DFT results

According to r2SCAN+rVV10, ZrIn15As16 (space group I-42m) has an elastic shear modulus of 21 GPa and an elastic modulus of 56 GPa. At the RPA on RPBE's orbitals, for r2SCAN's lowest face level, NiZnSn (space group F-43m) shows a γ_RPA of 1.22 J/m^2. According to DFT-r2SCAN, PdSc7Hf16N16 (space group Fmmm) (non-spin-polarized) has a formation energy per atom of -1.51 eV/atom. According to DFT-r2SCAN, the (001) surface of Fe3Pt13 (space group Amm2) has a surface formation energy of 1.68 J/m^2. According to r2SCAN+rVV10, a (100)-oriented surface of ErTl7 (space group Fm-3m) has a surface formation energy of 0.67 J/m^2. At the r2SCAN+rVV10 level, Sm2Au2Cd (space group P4/mbm) shows a formation energy per atom of -0.80 eV/atom. At the DFT-r2SCAN level, a (101)-oriented surface of CeRh2Au (space group P4/mmm) shows a surface formation energy of 1.39 J/m^2. At the optB86b-vdW level, NbTe3 (space group Cmcm) shows an atomic volume of 26.4 Å³ per atom.